First-principles data

PBEsol+D3(BJ)+SOC run on ordered AlAs0.5Sb0.5 (#115), on the lattice of Ga2AsSb finished: VRH shear modulus G = 33.46 GPa, VRH-averaged elastic modulus E = 86.68 GPa, single-crystal elastic constant C11 = 122.9 GPa, single-crystal elastic constant C12 = 33.66 GPa, single-crystal elastic constant C13 = 55.64 GPa